{"compound": "CaRuO4", "space_group": "#88", "method": "vdW-DF-cx", "remark": "doubtful: it includes the strain energy of another functional's geometry", "formation energy [eV/atom]": -1.80}
{"compound": "MoAl", "space_group": "#51", "method": "DFT-PBEsol", "formation energy [eV/atom]": -0.11}
{"compound": "H2AsPZrO6", "space_group": "P3", "method": "r²SCAN+D3(BJ)", "formation energy [eV/atom]": -2.00}
{"compound": "Sc3PdAg2", "space_group": "#123", "method": "TM", "formation energy [eV/atom]": -0.42}